[r2SCAN on r2SCAN+rVV10 geometries] pristine Ir(111), surface Ir atom (bonded to 9 Ir, and to Cl of the adsorbate; level with the adsorbate-free surface's top heavy atom; one of 3 alike) beside reacted SiMe3Cl (split into C3H9Si (on Ir) and Cl (on Ir)), surface coverage 0.98 nm⁻² (remark: other products may be lower): Bader charge of Ir (ground state) = 0.04 e, Bader charge of Ir (with the core hole, counting its charge) = -0.11 e